First-principles data

As on Si's site next to interstitial H in α-quartz SiO2 (P3221) (charge +1, spin 1/2, about C1 symmetry, nucleus: O with 1 Si at 1.66 Å and 1 As at 1.71 Å, 1.71 Å from the atom with the most spin) was studied in HSE (remark: this charge is never the stable one), where its isotropic ¹⁷O hyperfine constant A_iso equals -38.5 MHz, its uniaxial hyperfine constant b of the oxygen-17 nucleus (A∥ = a + 2b) equals -20.2 MHz, its e²qQ/h for ¹⁷O equals -8.07 MHz, its EFG asymmetry parameter η equals 0.37, its Voronoi spin population of the atom equals 0.106 electrons and its s-orbital spin population in the atom's PAW sphere equals 0.005 electrons. Within r2SCAN on HSE06 geometries, a titanium atom occupying a hafnium lattice site in m-HfO2 (charge -1, spin 1/2, about C1 symmetry, nucleus: O with 3 Hf at 2.11 to 2.21 Å and 1 Ti at 2.19 Å, 2.19 Å from the atom with the most spin) (remark: in a test radical the isotropic part was over 25% off the all-electron value) is found to have an isotropic ¹⁷O hyperfine constant A_iso of -0.43 MHz and a uniaxial hyperfine constant b of the oxygen-17 nucleus (A∥ = a + 2b) of -2.23 MHz. Interstitial Fe in alpha-Al2O3 (R-3c) (charge +1, spin 3/2, about Ci symmetry, nucleus: O with 4 Al at 1.88 to 2.04 Å and 1 Fe at 2.08 Å, 2.08 Å from the atom with the most spin, mean of 2 alike) was studied in PBEsol on HSE06 geometries, where its isotropic ¹⁷O hyperfine constant A_iso equals -16.1 MHz, its uniaxial hyperfine constant b of the oxygen-17 nucleus (A∥ = a + 2b) equals -3.02 MHz, its e²qQ/h for ¹⁷O equals 1.67 MHz and its Voronoi spin population of the atom equals 0.048 electrons.